DFT-PBE run on Rb₂Cs₂Se₃S₃ (Cm, #8) finished: conduction-band effective mass = 0.66 mₑ
DFT (LDA) run on molybdenum ditelluride, 2D sheet, +2.4% biaxial strain in its plane finished: E_strain = 13.42 meV per atom, average in-plane stress (tensile positive) = 2.524 N/m